Pb4ZnSeTe4 (I4/mmm)
functional: r²SCAN
mean electron effective mass: 0.25 m_e

C6H18Cl4P2Si (P21/c)
functional: PBEsol+D3
remark: doubtful
mean electron effective mass: 2.09 m_e

γ-magnesium hydride
functional: GGA-PBEsol
mean electron effective mass: 0.52 m_e

Lu2CCl2 (R-3m), +1% uniaxial strain along [1-100]
functional: TASK
remark: doubtful
mean electron effective mass: 0.52 m_e

SrCaTi2O6 (I-42m)
functional: r²SCAN+rVV10
mean electron effective mass: 0.83 m_e

Cs2InH5 (P4/mmm), ε_[110] = +1%, uniaxial
functional: BLYP
mean electron effective mass: 0.42 m_e

Ba3ZrTi2O9 (Amm2), +1% (001) biaxial strain
functional: GGA-PBEsol
mean electron effective mass: 0.68 m_e

Ag2PbSnO4 (P-6m2)
functional: r²SCAN
mean electron effective mass: 0.45 m_e

lithium nitrate (LiNO3) (R-3c), ε_[1-100] = +1.5%, uniaxial
functional: GGA-PBEsol
remark: doubtful
mean electron effective mass: 3.91 m_e

Sc2Ni2O7 (Fd-3m)
functional: GGA-PBEsol
mean electron effective mass: 0.86 m_e

ordered Hf0.5Zr0.5O2 (P-4m2), under biaxial strain of +2.4% in the (001) plane, other dimensions fixed
functional: rev-vdW-DF2
mean electron effective mass: 0.85 m_e

InAl3STe5 (Cm), at 1.5 GPa
functional: rVV10
remark: doubtful
mean electron effective mass: 0.24 m_e

Sc2Si4O11 (P-1), P = 3 GPa
functional: r²SCAN+D3(BJ)
mean electron effective mass: 1.52 m_e

C22H24S4 (P-1)
functional: r²SCAN+D3(BJ)
remark: doubtful
mean electron effective mass: 7.24 m_e

Cd5ZnS2Te4 (Cm), +3% (001) biaxial strain
functional: r²SCAN
mean electron effective mass: 0.10 m_e

urea phase IV (CH4N2O), P = 2 GPa
functional: HSE06+D3(BJ)
mean electron effective mass: 1.81 m_e